At the r²SCAN+D4 level, LiI·H2O (space group Pmma) shows a minimum energy spacing between the highest and second-highest valence bands near the band edge of 0.00 eV, a lowest hole effective mass in any crystal direction of 0.63 m₀, a hole effective mass in the heaviest direction of 3.22 m₀, a VB1–VB2 splitting at the VBM of 0.00 eV, an in-plane hole effective mass anisotropy (max/min) of 5.1 and a lightest in-plane hole effective mass of 0.63 m₀.